Simulation summary

Calculations on Mn2ZrS4 (manganese zirconium sulfide) (P4_122) with r2SCAN meta-GGA yield a number of 3d electrons per manganese atom in filled states of 5.3, a DOS-weighted average of E − E_VBM over occupied Mn 3d states of -2.91 eV, a number of 4d electrons per zirconium atom in filled states of 2.5, a number of 3p electrons per sulfur atom in filled states of 4.9 and a DOS-weighted average of E − E_VBM over occupied S 3p states of -3.31 eV.
Calculations on intermetallic Sr4Pd2Ga3 (C2/m) with r2SCAN meta-GGA yield a shear modulus G of 17.3 GPa, a Young's modulus of 44.9 GPa, a Poisson ratio of 0.30, a mass per unit volume of 5.18 g/cm^3, a B of 36.2 GPa and an elastic anisotropy index Aᵁ of 0.90.
With r2SCAN+SOC, we obtain for intermetallic Ti4Fe3Ni (Pmmm) a μ_orb of Ni (spins ∥ c) of 0.024 μ_B and a m_orb(Ni) for M ∥ a of 0.031 μ_B.
With r2SCAN+rVV10, we obtain for Y2SnAs (R-3m) a minimum Y–As interatomic distance of 2.86 Å and a minimum Y–Sn interatomic distance of 3.16 Å.
With r2SCAN meta-GGA, we obtain for Sr3RuO6 (strontium ruthenium oxide) (P2_1/c) a magnetic polarization J of 0.16 T and a spin polarization at EF of 100 %.
With r2SCAN+SOC, we obtain for VCo3 (Pm-3m) a m_orb(V) for M ∥ a of -0.015 μ_B and a m_orb(Co) for M ∥ a of 0.045 μ_B.
Calculations on Rb2Li2ZrSe4 (rubidium lithium zirconium selenide) (C2/m) with r2SCAN+rVV10 yield an effective mass of electrons along the crystallographic b axis of 0.25 m_0 and a me* along c of 0.79 m_0.
With r2SCAN meta-GGA, we obtain for CuTaF6 (copper tantalum fluoride) (I4/m) a valence-band separation Ev1 − Ev2 of 0.00 eV.
With r2SCAN+U+rVV10, we obtain for TlCoMnCl6 (thallium cobalt manganese chloride) (P1) a distance to the convex hull of 77 meV atom⁻¹, a mass per unit volume of 3.76 g/cm^3 and a formation energy with SOC of -1.130 eV atom⁻¹.
With r2SCAN meta-GGA, we obtain for intermetallic TiPt9Zn2 (P4/mmm) a volume-specific absorption cross-section σ_abs/V of a small sphere in H₂O (400–700 nm) of 9.8 μm²/μm³ and a volume-specific absorption cross-section σ_abs/V of a small sphere in H₂O (700–1350 nm) of 3.5 μm²/μm³.
Calculations on TlReF6 (thallium rhenium fluoride) (C2/m) with r2SCAN meta-GGA yield a distance to the convex hull of 0.0 meV atom⁻¹, an E_coh of 4.19 eV atom⁻¹, a mass per unit volume of 6.32 g/cm^3 and a formation energy with SOC of -2.301 eV atom⁻¹.
With r2SCAN meta-GGA, we obtain for intermetallic Sm4Mg3Co2 (P2/m) a nearest-neighbour Co–Co distance of 2.34 Å, a minimum Sm–Co interatomic distance of 2.77 Å, a minimum Mg–Co interatomic distance of 3.10 Å and a nearest-neighbour Mg–Mg distance of 3.14 Å.